Computed values

DD-PBE0 predicts that O_i defect in amorphous In-Ga-Zn oxide, cation ratio In:Ga:Zn = 2:1:1 (at a site where it sits at charge 0 as a peroxide ion, one O bonded to In at 2.25 and 2.34 Å, the other O to In at 2.23, 2.29 and 2.30 Å, E_F at the CBM, referenced to ½O2) (remark: a learned potential made the glass; not checked against measurements, and a related check on crystals missed; a single hole may be bound too weakly; one site in one model; includes a lasting rearrangement of the glass) has a formation energy in charge state -1 of 0.17 eV.

HSE06 predicts that C in place of Si close to the boundary between the SiO2 film and the 4H-SiC(11-20) substrate (0.6 Å into the amorphous SiO2 from interface 2, at a site bonded to 1 C + 3 O, Fermi level at the VBM of 4H-SiC, against graphite and Si) (remark: one site in one model; involves a charge that breaks a bond of the interface's own; not checked against measurements) has a defect formation energy in charge state -1 of 7.92 eV.

RPBE//rev-vdW-DF2 predicts that the TaBr adsorbate on the aluminum-terminated (110) face of Al3Ta already covered by 6.5 additional aluminum atoms per square nanometer (slab area 1.4 × 10⁻¹⁴ cm² per cell) (remark: the same calculation in rev-vdW-DF2 missed its lab check on clean surfaces) has an energy of formation from Ta(s), HBr(g) and H2(g) of -0.60 eV and an adsorption energy difference from the bare surface (positive if weaker) of -0.36 eV.

r²SCAN+rVV10//rev-vdW-DF2 predicts that Ru(PF3)2 adsorbed on the Ru/Si-terminated (110) facet of RuSi with CsCl-type structure at an P precoverage of 6.2 per nm² (slab area 0.97 × 10⁻¹⁴ cm² per cell) (remark: the same calculation in rev-vdW-DF2 missed its lab check on clean surfaces; the surface itself rearranges; the layer rearranges into a higher form than its reference, and a lower one may exist) has a ΔE_form (ref. Ru(s), HF(g), PH3(g), H2(g)) of -5.27 eV and an adsorption energy difference from the bare surface (positive if weaker) of -0.08 eV.